an O vacancy with added F near the interface of amorphous Al2O3 on amorphous InGaZnO4 (6.6 Å into the amorphous InGaZnO4 from interface 2) was studied in HISS (remark: one site in one model; includes a wider rearrangement of the stack; not checked against measurements), where its energy gain on capture of a free F atom (positive if bound) without change of the charge state +1 equals 5.16 eV and its dissociation energy for release of a free F atom, E_F = E_CBM of a-InGaZnO4 equals 4.45 eV.